[HSE06] Fe2VAl [F-43m]: calculated band gap = 0.00 eV
[r²SCANh] beta-Bi₂O₃ (remark: without LO-TO splitting): ω_max(Γ) = 654 cm⁻¹
[r²SCAN+rVV10] Cs₃Fe₂AuAl₂H₁₂(11̄0) slab [P1̄, No. 2], spin-restricted: surface energy per unit area = 0.27 J m⁻²
[r2SCAN] Cu₄Be₁₀AuGa₅S₂₀ [I4̄, No. 82]: modulus of elasticity in shear = 50 GPa, Young's modulus = 128 GPa